Formula, Symmetry, Functional, Result
Zr6PtIn, Pm-3, DFT (r2SCAN), saturation magnetisation μ_0M_s 0.022 T; electron spin polarisation at εF 0.0 %
Zr6NiZn2, P-62m, DFT (r2SCAN), saturation magnetisation μ_0M_s 0.084 T; electron spin polarisation at εF 12 %
MnPtCu2, I4/mmm, DFT (r2SCAN), saturation magnetisation μ_0M_s 0.96 T; electron spin polarisation at εF -23 %
ZrFe3, P6_3/mmc, DFT (r2SCAN), saturation magnetisation μ_0M_s 1.23 T; electron spin polarisation at εF -3 %
C20H24CoN14O4, P-1, r²SCAN+rVV10, saturation magnetisation μ_0M_s 0.060 T
Cr2ZrO7, Pnnm, r²SCAN+U, saturation magnetisation μ_0M_s 0.13 T; electron spin polarisation at εF 100 %
V3OF11, P1, r²SCAN+U+rVV10, saturation magnetisation μ_0M_s 0.064 T
Sc2Fe3Pt, P6_3/mmc, DFT (r2SCAN), saturation magnetisation μ_0M_s 0.81 T; electron spin polarisation at εF -44 %
Cr3Pt5, Cmmm, DFT (r2SCAN), saturation magnetisation μ_0M_s 0.32 T; electron spin polarisation at εF 28 %
Am(CO3)F, P-62m, DFT (r2SCAN), saturation magnetisation μ_0M_s 0.33 T
C36 TiCo2, -, DFT (r2SCAN), saturation magnetisation μ_0M_s 0.62 T; electron spin polarisation at εF -38 %
AcIrF7, P2_1, DFT (r2SCAN), saturation magnetisation μ_0M_s 0.077 T
CaSnVF6, P-31c, r²SCAN+U, saturation magnetisation μ_0M_s 0.25 T
Rb3LiMn2Br9, P-3m1, r²SCAN+U+rVV10, saturation magnetisation μ_0M_s 0.24 T; electron spin polarisation at εF 100 %
Eu2Pd2In, C2/c, DFT (r2SCAN), saturation magnetisation μ_0M_s 1.37 T; electron spin polarisation at εF 53 %
RbPa2S5, Immm, r²SCAN+rVV10, saturation magnetisation μ_0M_s 0.058 T; electron spin polarisation at εF 100 %